DFT results

cubic potassium hexahydridosilicate / HSE06 / computed band gap 3.1 eV
NaIrO3 (Cmcm) / PBEsol / volume per atom 11 Å3/atom
BaHI (barium hydride iodide) (No. 129), carriers: electrons / a calculation of masses (PBEsol's bands fitted to HSE06's, without spin-orbit coupling) / smallest principal electron effective mass (HSE06) 0.39 m_0 / me* (HSE06, heaviest direction) 0.81 m_0 / HSE06 electron DOS mass 0.49 m_0 / assured HSE06 electron DOS effective mass 0.49 m_0 / electron Fermi-surface complexity factor calculated with the HSE06 hybrid functional 1.1 / assured n-type complexity factor calculated with the HSE06 hybrid functional 1.1
CaNbO3(OH) (Pca21) / r²SCAN / computed band gap 3.8 eV